Simulation summary

| formula | symmetry | case | method | remark | result |
|---|---|---|---|---|---|
| AuCu5Sn4Bi2 | P3m1 | Ag substituting for Bi (next to 6 Cu), 1 in 6 | optPBE-vdW | - | density of states N(E) averaged over approximately E_F ± 0.4 eV 0.385 states/eV per atom |
| CaNi5Al7 | C2 | - | HISS | - | density of states N(E) averaged over approximately E_F ± 0.4 eV 0.304 states/eV per atom |
| Ni2Pd9Te | P4/mmm, #123 | manganese on the palladium site (site 2 of 4), on 1 of 18 sublattice sites | DFT (PBEsol) | - | density of states N(E) averaged over approximately E_F ± 0.4 eV 1.202 states/eV per atom; electron spin polarization in an energy window around E_F -19.92 %; cell spin magnetic moment 8.325 Bohr magnetons; maximum local spin moment 3.745 Bohr magnetons |
| Hf2AsP | R3m, #160 | zirconium on the hafnium site (site 2 of 2), on 1 of 26 sublattice sites | DFT (PBEsol) | - | density of states N(E) averaged over approximately E_F ± 0.4 eV 0.192 states/eV per atom |
| RhLaP | P6_3/mmc, #194 | - | DFT-LDA | - | density of states N(E) averaged over approximately E_F ± 0.4 eV 0.788 states/eV per atom |
| Np4O4I3Br | I4mm | - | rev-vdW-DF2 | doubtful | density of states N(E) averaged over approximately E_F ± 0.4 eV 1.793 states/eV per atom; electron spin polarization in an energy window around E_F 99.90 % |
| Fe4Sr4O11 | Cmmm, #65 | fluorine on the oxygen site (site 1 of 3), on 1 of 22 sublattice sites | HSEsol | not the ground state | density of states N(E) averaged over approximately E_F ± 0.4 eV 0.003 states/eV per atom; cell spin magnetic moment 35 Bohr magnetons; maximum local spin moment 4.059 Bohr magnetons |
| In4BaSb2 | C2/m, #12 | neutral vacant indium site (6-fold site), 28-atom simulation cell | r2SCAN meta-GGA | doubtful: the average over energy may be far from the value at the Fermi level itself, and can even change the other way | density of states N(E) averaged over approximately E_F ± 0.4 eV 0.361 states/eV per atom |
| Mn3Sn2Se2 | R-3m | Sb substituting for Sn (12-fold site), 1 in 8 | DFT (PBEsol) | - | density of states N(E) averaged over approximately E_F ± 0.4 eV 0.584 states/eV per atom; electron spin polarization in an energy window around E_F -13.68 %; cell spin magnetic moment 21.44 Bohr magnetons; maximum local spin moment 1.905 Bohr magnetons |
| Sr5Ga2Al3Sn | P-6m2 | Si substituting for Ga, 1 in 6 | DFT (PBEsol) | - | density of states N(E) averaged over approximately E_F ± 0.4 eV 0.354 states/eV per atom |
| TaMo2B2 | P4/mbm | Al substituting for B, 1 in 12 | DFT (PBEsol) | - | density of states N(E) averaged over approximately E_F ± 0.4 eV 0.440 states/eV per atom |
| Ni2CoTi2Si10 | R-3m, #166 | - | HSE03 | - | density of states N(E) averaged over approximately E_F ± 0.4 eV 0.235 states/eV per atom |
| PtHfSc | Pnma, #62 | nickel on the platinum site, on 1 of 8 sublattice sites | r2SCAN+rVV10 | - | density of states N(E) averaged over approximately E_F ± 0.4 eV 0.634 states/eV per atom |
| Mg2In3MnS8 | R-3m | Ag substituting for Mg, 1 in 4 | r2SCAN+rVV10 | - | density of states N(E) averaged over approximately E_F ± 0.4 eV 0.135 states/eV per atom; electron spin polarization in an energy window around E_F 76.13 %; cell spin magnetic moment 7 Bohr magnetons; maximum local spin moment 3.876 Bohr magnetons |
| Sc4PSe2S | P2/m, #10 | neutral phosphorus-on-selenium antisite defect (site 1 of 2), 32-atom simulation cell | HISS | - | density of states N(E) averaged over approximately E_F ± 0.4 eV 0.343 states/eV per atom |
| Co12Zr2P7 | P-6, #174 | boron on the phosphorus site (site 1 of 3), on 1 of 14 sublattice sites | r2SCAN meta-GGA | - | density of states N(E) averaged over approximately E_F ± 0.4 eV 0.375 states/eV per atom; cell spin magnetic moment 20.14 Bohr magnetons; maximum local spin moment 1.492 Bohr magnetons |